DFT results

Formula & Space group & System & Method & Remark & Substitution energy [eV] \\
\hline
Pb3S2Se & C2/c & I substituting for Se, 1 in 6 & PBEsol & doubtful & 0.07 \\
rhombohedral ordered W$_{0.8}$Mo$_{0.2}$S$_{2}$ & No. 160 & I incorporated on the S sublattice (I$_\text{S}$) (site 5 of 10), substituted fraction x = 1/30 & r2SCAN+D3(BJ) & - & 2.21 \\
B2 cobalt monosilicide & - & In incorporated on the Co sublattice (In$_\text{Co}$), substituted fraction x = 1/16 & SevenNet-0 (machine-learned potential) & - & 3.54 \\
B2 PdIn & - & Sb incorporated on the In sublattice (Sb$_\text{In}$), substituted fraction x = 1/16 & HSE06 & doubtful & 0.81 \\